DFT results

Formula  Symmetry  Case  Method  Remark  Result
the gas-phase dissociative electron attachment e⁻ + InOI → InO⁻ + I  -  -  ωB97M-V//ωB97X-D3(BJ)  not checked against measurements  thermochemical threshold energy at 0 K -0.12 eV
Ta(HBr)(NH$_2$)Br adsorbed on the N termination of epsilon-TaN(10$\bar{1}$1)  -  -  r2SCAN+rVV10//rev-vdW-DF2  the same calculation in rev-vdW-DF2 missed its lab check  formation energy (against Ta(s), HBr(g), NH3(g) and H2(g)) -4.02 eV
amorphous phase of InGaZnO$_4$ (270 K/ps quench)  -  O atom (bonded to 1 In and 3 Zn; 3.54 Å from the defect) at interstitial H (charge +1; as a hydroxyl; nearest metals Zn at 2.5 Å, Zn at 2.5 Å, In at 2.7 Å, Ga at 3.0 Å and Ga at 3.0 Å)  HSE06 on r2SCAN geometries  such values missed their lab check; a learned potential made the glass  quadrupole coupling C_Q of ¹⁷O 2.04 MHz
amorphous mixed oxide of indium, gallium and zinc in the atomic proportions 1:2:1  -  Zn atom (bonded to 4 O at 1.88 to 2.09 Å), quenched, defect-free, sample ID 1  HSE06 on r2SCAN geometries  such values missed their lab check; a learned potential made the glass  quadrupole coupling C_Q of ⁶⁷Zn 50.9 MHz
reaction Al(CH3CH(CH2)CH3)(Cp)* → Al(Cp)* + CH3CH(CH2)CH3* on Al-terminated Al3Ti(110)  -  -  r2SCAN+rVV10//rev-vdW-DF2  the same calculation in rev-vdW-DF2 missed its lab check; no saddle, as the path falls straight to the products  energy of the proposed path's top above the adsorbed reactant 0.09 eV
the reaction Al(C2H5)3F* → Al(C2H5)2F* + C2H5* on Al-terminated γ-TiAl(110)  -  -  r2SCAN+rVV10//rev-vdW-DF2  the same calculation in rev-vdW-DF2 missed its lab check; the slab's lower magnetic state isn't used  activation barrier from the adsorbed reactant 0.69 eV
isolated slab with 8 metal-atom layers built from bulk ferroelectric Pca21 ZrO$_2$ in the (101) orientation  -  [001] polar axis, 1×2 in-plane cell, 1 F⁻ per 74 Å² cell added to the positive side, each paired with one F replacing O on the negative side  one-shot HSE06 on r2SCAN+rVV10 orbitals and geometries  not checked against measurements; the k-mesh can miss a band edge  electron affinity (from the bulk band edge, polarization's positive face) 2.53 eV; electron affinity (from the bulk band edge, polarization's negative face) 2.65 eV
one Mo interstitial in carbon-doped oxide (SiCOH) with one in four bridges being CH$_2$  -  mean over the most stable site of each cell  r2SCAN  not checked against measurements; the glass is a bond-switching model; inside a band  transition level above valence band (+3/+2) -0.73 eV
detachment of CH$_2$C(CH)CH$_2$ from the Ru adatom of Ru(CH$_2$C(CH)CH$_2$)* on Ru(10$\bar{1}$1), with CH$_2$C(CH)CH$_2$ remaining on the surface  -  -  rev-vdW-DF2  this method puts whole depositions too far uphill  reaction energy (each species adsorbed separately) 0.05 eV
gas-phase reaction ZrCpH3 → ZrCpH2 + H  -  -  r2SCAN-D4//PBE0-D3(BJ)  not checked against measurements  bond dissociation enthalpy at 298 K 298.0 kJ/mol
appearance of N⁺ from gaseous H$_2$CN under electron impact (co-products: CH$_2$ + 2 e⁻)  -  parent molecule: methaniminyl radical  PBE0-D3(BJ)//ωB97X-D3(BJ)  not checked against measurements  thermochemical threshold energy at 0 K 21.13 eV
gas-phase abstraction Ru(dmpd)2 + H → Ru(CH3C(CH2)CHC(CH2)CH2)(dmpd) + H2  -  dmpd: 2,4-dimethylpentadienyl  ωB97M-V//ωB97X-D3(BJ)  -  Eckart tunneling factor at the highest transition state (100 °C) 4; Eckart tunneling factor at the highest transition state (200 °C) 2.3; Eckart tunneling factor at the highest transition state (300 °C) 1.7; Eckart tunneling factor at the highest transition state (400 °C) 1.5
transition state of the gas-phase reaction MoOF4 + SiH(NH2)3 → MoH(OSi(NH2)3)F4  -  singlet path; second reactant: a molecular model of a hydride on nitride; surface modeled: silicon nitride  ωB97X-D3(BJ)  another of the model's groups binds in the highest saddle, which may lie too low  Si-H distance (breaking bond) 1.62 Å; Si-H Mayer bond order (breaking bond) 0.50; Mo-H distance (forming bond) 1.86 Å; Mo-H Mayer bond order (forming bond) 0.46; Si-O distance (forming bond) 2.00 Å; Si-O Mayer bond order (forming bond) 0.53
α-cristobalite SiO$_2$(101) slab with single (Q3) silanols at a coverage of 4.9 nm⁻²  -  C atom (in C3H10NOSi; bonded to 3 H and N; one of 2 alike) of the adsorbed product of the step O-SiMe2(NMe2)* + H2O → O-SiMe(NMe2)(OH)* + CH4 (earlier: SiMe2(NMe2)2 binds at O-H and loses NMe2 as HNMe2), coverage = 0.61/nm2  r2SCAN ΔSCF on r2SCAN+rVV10 geometries  its lab check passed, but had no case like this; the product may have lower forms  core-level C 1s binding energy (from the vacuum level of the adsorbate-free surface, calibrated to one measured line) 291.05 eV
Ir(111), with a quarter layer of O in fcc hollows (2×2)  -  surface Ir atom (bonded to 9 Ir, and to Cl of the adsorbate; 1.2 Å below the adsorbate-free surface's top heavy atom; one of 2 alike) beside intact adsorbed ZrCl4, coverage 0.98 per nm²  r2SCAN+rVV10  -  shortest bond length Ir-Ir 2.70 Å; longest bond length Ir-Ir 2.75 Å; bond length Ir-Cl (to the adsorbate) 2.43 Å
amorphous Si4O5N2  -  one N2 molecule, at one cell's bottleneck, in a ring of 6 Si, 3 N and 3 O atoms, centred 2.06 Å from the nearest atom of the undisturbed glass, closest contact N to N 2.38 Å  r2SCAN+rVV10  not checked against measurements; a learned potential made the glass  barrier to permeation (highest point of the easiest path through the glass, relative to the free gas) 2.65 eV; barrier to diffusion (highest point of the easiest path through the glass, relative to the lowest site) 2.76 eV; zero-point correction to the barrier to permeation 0.08 eV
face-centred cubic copper (111) surface beneath a thin melt-quenched titanium layer  -  26 atoms/nm² layer, averaged over 2 samples, 89 Å² surface cell  PBEsol + Boltzmann transport  the same calculation in r2SCAN missed its lab check; a learned potential made the layer; so thin a layer can crystallize, which makes the result depend on the cell; a lower electronic state was found but not used  diffuseness 1 - p of electron scattering (share of drift momentum lost, 0 if specular) 0.783; added resistivity times thickness per surface of a thick film 9.05 μΩ cm nm
the first transition state in the aqueous cleavage of the Si-Ge bond of Si(OSiH3)2(GeH3)-GeH3 (a cluster model of SiGe under its native oxide) by OH⁻  -  3 further explicit waters, etchant at 1 mol/L, associative path; at this point: Si-O forms and H transfer  B3LYP-D4/C-PCM  -  Si-Ge distance (bond to the leaving group) 2.385 Å; magnitude of the imaginary frequency 826 cm-1; Si-O distance (forming bond) 2.806 Å; angle between the forming bond and the bond to the leaving group 74 degrees
the gas-phase dissociative electron attachment e⁻ + SO(OH) → SO + OH⁻  -  -  CCSD(T)//ωB97X-D3(BJ)  not checked against measurements  thermochemical threshold energy at 0 K 1.06 eV
gas-phase dissociation SnCl2(NCMe) → SnCl2 + MeCN  -  NCMe: acetonitrile  PBE0-D3(BJ)//ωB97X-D3(BJ)  not checked against measurements  bond dissociation energy at 0 K 0.62 eV
Pbcn TiO$_2$ (110) slab model (α-PbO$_2$ prototype, 6 cation layers, no substrate)  -  indices based on a 4.5 × 5.5 × 4.9 Å unit cell, bare surfaces  r2SCAN+rVV10  not checked against measurements  spacing between cation layers 1 and 2 (counted from the surface, mean of both faces) 3.474 Å; spacing between cation layers 2 and 3 (counted from the surface, mean of both faces) 3.473 Å; spacing between cation layers 3 and 4 (counted from the surface, mean of both faces) 3.481 Å
gas-phase reaction Al(C2H5)Cl2 → AlCl2 + C2H5  -  -  r2SCAN-D4//PBE0-D3(BJ)  not checked against measurements  reaction enthalpy at 298 K 296.3 kJ/mol
Ti$_5$Si$_3$  P6$_3$/mcm  neutral Ti monovacancy, minimum over inequivalent Ti sites, μ_Ti from pure Ti  RPBE on rescaled r2SCAN geometries  not checked against measurements  formation energy 2.66 eV
polar Pca2₁ ZrO$_2$ with cation-site fractions of 12.5% Sc and 12.5% Ta  -  all stresses relaxed to zero, one SQS model Zr$_{24}$Sc$_4$Ta$_4$O$_{64}$, homogeneous (not domain-wall) switching with polar and spacer layers swapped  HSE06 on r2SCAN+rVV10 geometries  not checked against measurements; may be too low, as this method's own top may lie elsewhere; another path to the same state is lower  switching barrier 33.4 meV per formula unit